Calculated properties

## rutile TiO2 with 2 Ti replaced by Al and 1 oxygen vacancy in a supercell of 16 formula units, one SQS realization, zero-stress geometry, s.g. Cm
HSE06 on r2SCAN+rVV10 geometries results
remark: not checked against measurements
computed band gap: 3.51 eV

## MoH(cyclo[CCHCHCHCH])(CO)3 adsorbed on Mo(110)
rev-vdW-DF2 results
remark: this method missed its lab check; some starts fell apart, so it may be short-lived
formation energy (against Mo(s), CH4(g), H2O(g) and H2(g)): 6.57 eV

## amorphous indium gallium zinc oxide with an atomic ratio of In:Ga:Zn = 2:1:1, In atom (neighbours O at 2.08, 2.17, 2.23 and 2.24 Å; H at 1.87 Å; nearest metal Zn at 3.32 Å; 1.87 Å from the defect) at an O vacancy holding one H (charge +1; as H on metal; the missing O was bonded to 2 In and 1 Ga; nearest metals In at 2.1 Å, In at 2.4 Å, Zn at 2.6 Å, Ga at 2.7 Å and Zn at 3.1 Å)
r²SCAN results
remark: such values missed their lab check, which had only other elements; a learned potential made the glass
quadrupole coupling C_Q of ¹¹⁵In: 363 MHz
field-gradient asymmetry η: 0.76

## non-crystalline SiO2 with 4.1 surface OH groups per square nanometer, reaction O-H* + Ru(EtCp)2 → O-Ru(EtCp)* + EtCpH (Ru(EtCp)2 = bis(ethylcyclopentadienyl)ruthenium) at a full inhibitor layer of butyl(dimethylamino)dimethylsilane (bound by SiMe2(nBu)(NMe2) + H* → SiC6H15* + C2H7N; 2.1 per nm²), 1.45 nm² periodic slab model
rev-vdW-DF2//r2SCAN+rVV10 results
remark: not checked against measurements; one patch of a glass that a learned potential made; the separated products may be too high; the slab has a lower form
reaction energy (from the separated reactants to the separated products): 2.31 eV

## monoclinic HfO2, Mo interstitial (Mo_i)
r²SCAN results
remark: the spin is unsure; a lower state may be missing
unpaired electrons (charge +6): 0.0
unpaired electrons (charge +5): 1
unpaired electrons (charge +3): 1
unpaired electrons (charge +2): 2
unpaired electrons (charge +1): 1
unpaired electrons (charge 0): 0.0

## additional Sn atom in organosilicate glass (SiCOH) with a 25% fraction of CH2 bridging groups, net charge 0, mean of the cells
PBEsol on r2SCAN geometries results
remark: not checked against measurements; the glass is a bond-switching model
barrier to migrate 10 Å from its lowest site: 2.12 eV

## reaction Ru(PhEt)(chd)* → Ru(cyclo[CH2CHCHCHCHCH])(PhEt)* + H* on Ru(0001) precovered with 1.3 PhEt per nm², 1.59 nm² cell, PhEt: ethylbenzene, chd: 1,3-cyclohexadiene
harmonic transition-state theory on RPBE//rev-vdW-DF2 results
remark: any barrier to entering the layer is left out; may be too fast, as any rise to the separated fragments isn't counted
log10 of the reaction probability per collision from the gas (300 °C, if the layer doesn't block it): -18.9

## magnesium-doped ZrO2 in the polar Pca2_1 phase, Mg on 3.12% of cation sites with compensating V_O on 1.56% of O sites, polar-phase (001) in-plane lattice, ε_∥ = 0%, this phase in its lowest-energy epitaxial orientation, single quasirandom Zr31MgO63 supercell
HSE06 on r2SCAN+rVV10 geometries results
remark: not checked against measurements
computed band gap (counting any defect levels): 5.14 eV

## HfO2 in the polar orthorhombic Pca2_1 structure with La replacing 3.12% and Al replacing 3.12% of the cations, charge-balanced by vacancies on 1.56% of the O sites, zero stress, single Hf30LaAlO63 SQS, homogeneous polarization switching via Pbcm, O ions crossing the cation planes
GGA-PBEsol results
remark: not checked against measurements
switching barrier: 152.5 meV per formula unit
energy of the reversed state relative to the start, with the dopants left in place: 1.3 meV per formula unit
spontaneous polarization (half the charge switched along c): 68.1 μC/cm²

## B2 NiAl (space group Pm-3m), Zr on Al's site
GGA-PBEsol results
remark: not checked against measurements
relaxation volume: 9.8 Å³
slope of the formation energy with tensile biaxial strain in the (001) plane: -73 meV/%
slope of the formation energy with tensile strain under uniaxial stress along [100]: -22 meV/%

## Si(100)-(2×1):Cl with Cl–Si–Si–Cl dimers, C atom (in C4H10AlO; bonded to 3 H and C; one of 2 alike) of reacted AlMe2(OiPr) (split into C4H10AlClO (with Cl from the slab, with no bond to the surface) and CH3 (on Si)), coverage = 0.85/nm2
HSE06 ΔSCF on r2SCAN+rVV10 geometries results
remark: its lab check passed, but had no case like this; other products may be lower
core-level C 1s binding energy (from the vacuum level of the adsorbate-free surface, calibrated to one measured line): 289.46 eV

## two-atom system of uncharged P and Nb in free space, lowest-energy spin-unrestricted solution found
scalar-relativistic MP2 results
remark: unlike r2SCAN's
net number of unpaired spins (0.25 Å apart): 0.00
net number of unpaired spins (0.3 Å apart): 0.00
net number of unpaired spins (0.35 Å apart): 0.00
net number of unpaired spins (0.4 Å apart): 0.00
net number of unpaired spins (1 Å apart): 0.00
net number of unpaired spins (1.3 Å apart): 2

## α-Al2O3 (space group R-3c), Fe on Al's site, charge -2, spin 3/2, about C3 symmetry, nucleus: Al with 6 O at 1.80 to 2.09 Å, 2.76 Å from the atom with the most spin, mean of 3 alike
DD-PBE0 on HSE06 geometries results
quadrupole coupling eQVzz/h of ²⁷Al: -3.25 MHz
net spin on the atom (in its Voronoi cell): -0.001 electrons

## a-InGaZnO4 cooled at a rate of 270 × 10¹² K/s, Zn atom (bonded to 3 O; to 4 O without the defect; 2.52 Å from the defect) at an O vacancy holding one H (charge -1; as H on metal; the missing O was bonded to 1 In, 1 Ga and 2 Zn; nearest metals Ga at 1.9 Å, Zn at 2.4 Å, Zn at 2.5 Å, In at 2.9 Å and Ga at 3.4 Å)
HSE06 on r2SCAN geometries results
remark: such values missed their lab check; a learned potential made the glass; it may ionize in a larger cell; metals trap two of the electrons, and in HSE06 such forms are almost never as stable as charge +1
quadrupole coupling C_Q of ⁶⁷Zn: 50.3 MHz

## isolated Mo adatom on a pseudomorphic Co monolayer on Cu(100)
RPBE results
remark: not checked against measurements; the adatom is metastable, as it's lower once it enters or rearranges the surface; the added element's arrangement is assumed
hopping diffusion barrier in the easiest direction: 0.688 eV
barrier for exchange with a surface atom: 0.389 eV

## monolayer CuInP2S6 in the CuInP2S6-type structure, at +1% biaxial strain, uniform polarization reversal at fixed lattice, starting with the dipole pointing up, s is the path length over all atoms
r2SCAN+rVV10 results
remark: not checked against measurements
energy relative to the start at s = 0.28 Å: 32.3 meV per 10-atom cell
energy relative to the start at s = 0.65 Å: 124.7 meV per 10-atom cell
energy relative to the start at s = 1.02 Å: 207.1 meV per 10-atom cell
energy relative to the start at s = 1.45 Å: 264.0 meV per 10-atom cell
energy relative to the start at s = 1.69 Å: 259.2 meV per 10-atom cell
energy relative to the start at s = 1.95 Å: 241.6 meV per 10-atom cell